Simulation summary

[PET-OMAD-S (machine-learned potential)] ordered TiGa0.5Al0.5 in Pmmm, no. 47, (110) face, 4.6-Å-thick slab: E_surf = 1.79 J m-2
[GGA-PBEsol] Si2CGe in Pmn2_1, no. 31, (100) face, 6.9-Å-thick slab (remark: doubtful: it includes the strain energy of another functional's geometry): E_surf = 1.31 J m-2
[EAM (force field)] NiCu5 in Cmmm, no. 65, (010) face, 21.2-Å-thick slab: E_surf = 1.50 J m-2
[DFT-LDA] Ti3CN2 in P2_1/m, no. 11, (100) face, 15.7-Å-thick slab (remark: doubtful: it includes the strain energy of another functional's geometry): E_surf = 3.52 J m-2
[GGA-PBEsol] Ga2NP in R3m, no. 160, (11-20) face, 3.6-Å-thick slab (remark: doubtful: it includes the strain energy of another functional's geometry): E_surf = 0.54 J m-2
[PET-MAD-S 1.6 (machine-learned potential)] AuInSn in I4mm, no. 107, (110) face, 4.7-Å-thick slab: E_surf = 0.45 J m-2
[GGA-PBE] cotunnite-type BaI2, (001) face, 10.8-Å-thick slab: E_surf = 0.05 J m-2
[GGA-PBE] fcc Ag, (111) face, 9.6-Å-thick slab: E_surf = 0.73 J m-2 [expt.: Ag (Fm-3m): mean surface energy = 1.13 J/m² (solid-vapor interface)]
[DFT-LDA] CdHgZnTe3 in Imm2, no. 44, (100) face, 9.0-Å-thick slab (remark: doubtful: it includes the strain energy of another functional's geometry): E_surf = 0.32 J m-2
[r2SCAN+rVV10] In2TeS in Pmn21, (100) surface, 4.2 Å film (remark: doubtful: it includes the strain energy of another functional's geometry): E_surf = 0.22 J m-2
[DFT-LDA] CuZr2 in I4/mmm, (110) surface, 11.3 Å film (remark: doubtful: it includes the strain energy of another functional's geometry): E_surf = 2.00 J m-2
[GGA-PBEsol] WMo2 in Fmmm, (100) surface, 6.3 Å film: E_surf = 3.81 J m-2
[GGA-PBEsol] ZrRuN2 in R-3m, no. 166, (11-20) face, 6.6-Å-thick slab (remark: doubtful: it includes the strain energy of another functional's geometry): E_surf = 3.01 J m-2
[revPBE] Lu2Si2O7 in C2/m, no. 12, (110) face, 5.3-Å-thick slab (remark: doubtful: it includes the strain energy of another functional's geometry): E_surf = 1.00 J m-2
[GGA-PBE] Ni2Au in C2/m, no. 12, (100) face, 13.1-Å-thick slab: E_surf = 0.91 J m-2
[GGA-PBEsol] MnVC2 in P-6m2, no. 187, (11-20) face, 5.4-Å-thick slab (remark: doubtful): E_surf = 3.41 J m-2
[PET-OMat-S (machine-learned potential)] Cd3ZnSSe3 in Cm, (010) surface, 8.3 Å film: E_surf = 0.20 J m-2
[r²SCAN] chalcopyrite NaPN2 in I-42d, (110) surface, 8.8 Å film (remark: doubtful: it includes the strain energy of another functional's geometry): E_surf = 1.56 J m-2
[rigid-ion Morse (force field)] wurtzite ZnO, (10-10) face, 5.7-Å-thick slab: E_surf = 1.21 J m-2
[MACE-MPA-0 (machine-learned potential)] Cd2SnO4 in Pbam, no. 55, (010) face, 10.0-Å-thick slab: E_surf = 0.80 J m-2
[MACE-MPA-0 (machine-learned potential)] In in I4/mmm, no. 139, (110) face, 14.6-Å-thick slab (remark: doubtful): E_surf = 0.36 J m-2 [expt.: In (I4/mmm): mean surface energy = 0.674 J/m² (high temperature, near melting point)]
[PW91] In2GaP3 in Imm2, no. 44, (100) face, 4.0-Å-thick slab (remark: doubtful: it includes the strain energy of another functional's geometry): E_surf = 0.54 J m-2
[MS2] ordered Cs0.5K0.5 in P4/mmm, no. 123, (110) face, 12.2-Å-thick slab: E_surf = 0.09 J m-2
[PET-MAD-S 1.6 (machine-learned potential)] TaVRu2 in P4/mmm, no. 123, (110) face, 8.3-Å-thick slab: E_surf = 2.84 J m-2
[DFT-LDA] Al2PSb in Cm, (010) surface, 8.3 Å film (remark: doubtful: it includes the strain energy of another functional's geometry): E_surf = 0.81 J m-2
[EAM (force field)] fcc Au, (111) face, 11.8-Å-thick slab: E_surf = 0.79 J m-2 [expt.: Au (Fm-3m): mean surface energy = 1.39 J/m² (at the melting point)]
[r²SCAN] Fe2CoPt in Cmcm, no. 63, (001) face, 8.1-Å-thick slab (remark: doubtful: it includes the strain energy of another functional's geometry): E_surf = 1.75 J m-2
[PET-OMAD-S (machine-learned potential)] Cd3In in Immm, no. 71, (010) face, 11.1-Å-thick slab: E_surf = 0.36 J m-2
[r2SCAN+rVV10] face-centered cubic Pt, (110) face, 4.2-Å-thick slab (remark: doubtful: it includes the strain energy of another functional's geometry): E_surf = 2.60 J m-2 [expt.: Pt (Fm-3m): mean surface energy = 2.28 J/m² (at the melting point)]
[SevenNet-l3i5 (machine-learned potential)] half-Heusler ScAuSn in F-43m, no. 216, (110) face, 11.5-Å-thick slab: E_surf = 0.79 J m-2
[DFT-LDA] GeTe in Pnma, no. 62, (001) face, 4.3-Å-thick slab (remark: doubtful: it includes the strain energy of another functional's geometry): E_surf = 0.39 J m-2
[r²SCAN] CaZrCo4Si4 in C2/m, no. 12, (010) face, 3.8-Å-thick slab (remark: doubtful: it includes the strain energy of another functional's geometry): E_surf = 2.22 J m-2